Computed values

Crystal  Symmetry  Case  Functional  Remark  Result
Pd4Si3Ge  R3  -  PBE  -  ρ 8.077 g/cm³; average nearest-neighbor distance ⟨dNN⟩ 2.571 Å; cell length a 6.877 Å; lattice parameter c 8.774 Å; mean separation ⟨d⟩ between silicon and its 13 closest neighbors 2.823 Å; mean separation ⟨d⟩ between germanium and its 13 closest neighbors 2.851 Å
zinc-blende GaSb  F-43m  Sn substituting for Ga, 1 in 16  PBE  -  cell length a 6.263 Å; average distance from the dopant site to its 4 nearest neighbors 2.879 Å; per-atom volume change ΔV/V0 2.179 %
Ge1 Si5(11-20)  P3m1, No. 156  H-terminated 3.9 Å slab  PBE  -  conduction band minimum below the vacuum level 3.0 eV
Bi5 S6 Sb3 Se6  -  two-dimensional crystal  rVV10  -  ΔEf -0.3 eV/atom
Fe3 Ni1(010)  Cmmm, No. 65  3.9 Å thin film  PBEsol  -  average DOS within approximately ±0.2 eV of the Fermi level 1.208 states/eV per atom; spin polarization near EF -65.42 %; highest spin magnetic moment among all atomic sites 2.724 Bohr magnetons
B20 RuGe(001)  -  7.2 Å thin film  LAK  doubtful: it includes the strain energy of another functional's geometry  surface energy per unit area 1.5 J/m²
Br3 Cl1 Na4  Pm-3m, No. 221  -  PBEsol  -  S-wave velocity of the polycrystalline material 2.055 km/s; θD from elastic constants 232.8 K
Ga2AlPAs2  P3m1  (11-20) surface, 5.9 Å film  PBEsol+D3  doubtful: it includes the strain energy of another functional's geometry  surface energy per unit area 1.0 J/m²